Computed values

| Formula | Symmetry | Case | Theory | Remark | Result |
|---|---|---|---|---|---|
| Ca2FN (001) | No. 227 | d_slab = 9.9 Å | PBEsol+D3(BJ) | doubtful: it includes the strain energy of another functional's geometry | surface energy 1.11 J/m2 |
| magnesium lead iodide MgPb2I6 | No. 12 | 2D form, 2-layer-thick film | HISS+SOC | - | computed band gap 2.66 eV |
| Cl7Ga2IY2 | No. 1 | - | r²SCAN+rVV10 | - | bulk modulus 9 GPa |
| Ca3Li4N6Si2 | No. 12 | - | PBEsol | - | computed widest gap near the Fermi level 2.262 eV; computed gap between filled and empty levels 2.262 eV |
| Sr2MgAg3Bi4 | C222 | - | HISS | - | density of states within about 0.4 eV of the Fermi level 0.105 states/eV per atom |
| intermetallic MgScNi (110) | No. 123 | d_slab = 9.0 Å | SevenNet-0 (machine-learned potential) | - | surface energy 0.98 J/m2 |
| calcium technetium fluoride CaTcF6 | No. 225 | (001)-oriented surface, d_slab = 8.3 Å | LDA | - | work function 5.61 eV |
| CrVO4-type O4PV | - | neutral vacant P site, cell size N_atoms = 36 | HSEsol | not the ground state; doubtful | computed widest gap near the Fermi level 1.380 eV |
| GeMoSi (100) | No. 129 | d_slab = 5.1 Å | r2SCAN | - | work function 4.53 eV |
| As2Ga3InP2 (010) | No. 8 | d_slab = 4.0 Å | r2SCAN | - | ionization energy 5.59 eV |
| barium silver oxide Ba2AgO4 | No. 139 | (001)-oriented surface, d_slab = 12.9 Å | LDA | - | work function 3.39 eV |
| YbPb | P4/mmm | (110) surface, 12.5 Å film | MACE-MPA-0 (machine-learned potential) | - | surface energy 0.58 J/m2 |